formula & symmetry & case & theory & remark & calculated bandgap energy [eV] \\
\hline
ScAgP$_{2}$Se$_{6}$ & #163 & 2D sheet, 4L & HISS & doubtful: the cell may not be fully relaxed & 3.0 \\
VRu$_{2}$Zn & #225 & - & HSE06 & - & 0.0 \\
CrRh2Co & I4/mmm & - & r2SCAN & - & 0.0 \\
Mn$_{4}$AuC$_{2}$As & #187 & - & HSE12s & - & 0.0 \\